First-principles data

At the DFT-PBEsol level, MgHg3S4 [I-42m] shows a K<sub>0</sub> of 59 GPa. According to DFT-PBEsol, BaAgAu2Zn [I-4m2] has a K<sub>0</sub> of 67 GPa. According to DFT-PBEsol, Mg<sub>2</sub>PdPt [I4/mmm] has a K<sub>0</sub> of 121 GPa. According to MACE-MPA-0 (machine-learned potential), BiCuRb<sub>2</sub> [Cmcm] has a K<sub>0</sub> of 14 GPa. According to PET-OMAD-S (machine-learned potential), SrGaP [P3m1] has a K<sub>0</sub> of 46 GPa. According to DFT (LDA), CdPb<sub>3</sub>S<sub>4</sub> [Pm-3m] has a K<sub>0</sub> of 68 GPa. At the DFT-PBEsol level, V2CuC [R-3m] shows a K<sub>0</sub> of 190 GPa. At the DFT-PBEsol level, AgPt<sub>4</sub>Sr [F-43m] shows a K<sub>0</sub> of 162 GPa. According to PET-OMat-S (machine-learned potential), CoHfNiSi<sub>3</sub> [R3m] has a K<sub>0</sub> of 149 GPa. At the PET-OMat-S (machine-learned potential) level, HfN<sub>2</sub>Zr [P6<sub>3</sub>/mmc] shows a K<sub>0</sub> of 237 GPa. At the DFT-HSE06 level, Pd2AuCu3 [P4/mmm] shows a K<sub>0</sub> of 147 GPa. According to PET-OMat-S (machine-learned potential), CdFePt<sub>2</sub> [P4/mmm] has a K<sub>0</sub> of 154 GPa. According to DFT-PBEsol, MoRu [Pmma] has a K<sub>0</sub> of 304 GPa. At the MACE-MPA-0 (machine-learned potential) level, Ag2TlPBr6 [R-3] shows a K<sub>0</sub> of 13 GPa. According to DFT-PBEsol, Cs2Li4AsSb [Pmm2] has a K<sub>0</sub> of 18 GPa. At the MACE-MPA-0 (machine-learned potential) level, NbSi<sub>2</sub>Ta<sub>2</sub>Zr [Cm] shows a K<sub>0</sub> of 202 GPa. At the DFT-PBEsol level, InMg<sub>4</sub>NbO<sub>8</sub> [F-43m] shows a K<sub>0</sub> of 135 GPa. According to DFT-r2SCAN, CuBS2 [I-42d] has a K<sub>0</sub> of 123 GPa. At the PET-OMat-S (machine-learned potential) level, AlGaInN<sub>3</sub> [P3m1] shows a K<sub>0</sub> of 153 GPa. At the PET-OMAD-S (machine-learned potential) level, CaSn<sub>3</sub>Te<sub>4</sub> [Pm-3m] shows a K<sub>0</sub> of 40 GPa. At the DFT-PBEsol level, ZrTiMoPd [F-43m] shows a K<sub>0</sub> of 175 GPa. At the PET-MAD-S 1.6+D3(BJ) (machine-learned potential) level, Cd<sub>2</sub>MgTe<sub>4</sub>Zn [Cm] shows a K<sub>0</sub> of 41 GPa. At the DFT-PBEsol level, ScCu2AlO4 [P-3m1] shows a K<sub>0</sub> of 160 GPa. At the DFT (LDA) level, CdPbSe<sub>4</sub>Sn<sub>2</sub> [Pmmm] shows a K<sub>0</sub> of 62 GPa. At the DFT-PBEsol level, Pb<sub>2</sub>STe<sub>3</sub>Zn<sub>2</sub> [Pm] shows a K<sub>0</sub> of 40 GPa. According to SevenNet-0 (machine-learned potential), SrRhGe2Si [I4mm] has a K<sub>0</sub> of 90 GPa. At the MACE-MPA-0 (machine-learned potential) level, Al<sub>2</sub>GeIr<sub>2</sub> [P-3m1] shows a K<sub>0</sub> of 185 GPa. At the DFT-HSE06 level, AgCu<sub>2</sub>Ir [P4/mmm] shows a K<sub>0</sub> of 154 GPa. At the PET-OMat-S (machine-learned potential) level, Fe<sub>4</sub>V [I4/mmm] shows a K<sub>0</sub> of 159 GPa. According to DFT-PBEsol, Al<sub>2</sub>Co [Cmcm] has a K<sub>0</sub> of 149 GPa. At the DFT-PBEsol level, CCa<sub>2</sub>Os<sub>2</sub>Si<sub>2</sub> [C2/m] shows a K<sub>0</sub> of 111 GPa. According to PET-OMAD-S (machine-learned potential), In3P2As [Pmm2] has a K<sub>0</sub> of 61 GPa.